Task: estimate the r²SCAN+rVV10 result for Ba₄BiSbO in I4mm.
Answer: per-atom electron population of the occupied Sb(5s) states 1.8, centroid of the occupied Sb 5s PDOS (E_VBM = 0) -7.86 eV, per-atom electron population of the occupied Sb(5p) states 4.9, centroid of the occupied Sb 5p PDOS (E_VBM = 0) -1.05 eV, per-atom electron population of the occupied O(2p) states 5.3 and centroid of the occupied O 2p PDOS (E_VBM = 0) -2.91 eV

Q: What does HSE06 hybrid DFT give for Ag₂HgMnCl₆ in R3?
A: The maximum absolute local magnetic moment on Mn (atomic-sphere integration) is 4.45 μB.

Task: estimate the r2SCAN meta-GGA result for FeCu3 in P-6m2.
Answer: heat of formation 0.10 eV per atom

Task: estimate the r2SCAN meta-GGA result for ZrTi₂Ni₂Pd₂As₄ in Pm.
Answer: per-atom electron population of the occupied Pd(4d) states 9.2, occupied Pd 4d band center relative to the Fermi level -3.75 eV, per-atom electron population of the occupied As(4s) states 1.6, occupied As 4s band center relative to the Fermi level -12.15 eV, per-atom electron population of the occupied As(4p) states 3.8 and occupied As 4p band center relative to the Fermi level -4.29 eV

Q: What does r2SCAN meta-GGA give for Zr₅AgBi₃ in P6₃/mcm?
A: The V/N is 22.6 Å^3/atom.

Q: What does r2SCAN meta-GGA give for Y₃Sc in Cmcm?
A: The volume magnetization μ0M is 0.26 T and the spin polarisation P(EF) is -6 %.

Task: estimate the r2SCAN meta-GGA result for FeCo₂ in I4/mmm.
Answer: d ln M/d ln V 0.34 and bulk modulus 205 GPa

Q: What does r2SCAN meta-GGA give for Ba₂PtAu₃In₄ in P-4m2?
A: The V/N is 26.0 Å^3/atom.